Computed values

| Crystal | System | Theory | Remark | Result |
|---|---|---|---|---|
| amorphous SiO2 with 2.1 OSiMe3 and 2.1 OH per nm² | etch step (*O)3Si(OH) + HF(g) + HF(g) → (*O)2SiF(OH) + *OH + HF(g) (HF breaking the Si-O back bond, with a second HF as the proton's relay), at the Si that starts bonded to O at 1.60, O at 1.61, O at 1.62 and O at 1.65 Å, whose 1.60 Å bond breaks, 1.45 nm² cell | transition-state theory on rev-vdW-DF2//r2SCAN+rVV10 | r2SCAN+rVV10 missed its lab check on barriers; a higher saddle may lie on the way; one patch of a glass that a learned potential made; one site of one small amorphous model; the products lie above the transition state | log base 10 of the per-second reaction rate constant of the adsorbed species at 25 °C -11.3; log base 10 of the per-second reaction rate constant of the adsorbed species at 250 °C -1.8; log base 10 of the per-second reaction rate constant of the adsorbed species at 600 °C 3.2 |
| H-terminated Ge(100)-(2×1) (one H per dimer atom) | etch step (*Ge)2(*GeH)GeF + HF(g) + NH3(g) → (*Ge)2GeF2 + *GeH2 + NH3(g) (HF breaking the Ge-Ge dimer bond, with NH3 as the proton's relay), 1.28 nm² cell | transition-state theory on HSE06-D3(BJ)//r2SCAN+rVV10 | r2SCAN+rVV10 missed its lab check on barriers | log base 10 of the per-second reaction rate constant of the adsorbed species at 25 °C -2.9; log base 10 of the per-second reaction rate constant of the adsorbed species at 250 °C 3.9; log base 10 of the per-second reaction rate constant of the adsorbed species at 600 °C 7.6 |
| a-Si3N4 with 4.3 NH2/nm² and 4.3 NH/nm² | etch step (*N)2SiF2 + HF(g) + H2O(g) → (*N)SiF3 + *NH + H2O(g) (HF breaking the Si-N back bond, with H2O as the proton's relay; once the site has reacted with 1 HF), at the Si that starts bonded to F at 1.59, F at 1.61, N at 1.73 and N at 1.75 Å, whose 1.73 Å bond breaks, 1.16 nm² cell | transition-state theory on HSE06-D3(BJ)//r2SCAN+rVV10 with a ωB97M-V cluster correction | r2SCAN+rVV10 missed its lab check on barriers; a proton is already shared or passed in the adsorbed state; its edge-sharing tetrahedra may be unusually reactive; one patch of a glass that a learned potential made; one site of one small amorphous model; the surface is metastable, as it has a lower form | log base 10 of the per-second reaction rate constant of the adsorbed species at 25 °C -12.8; log base 10 of the per-second reaction rate constant of the adsorbed species at 250 °C -2.3 |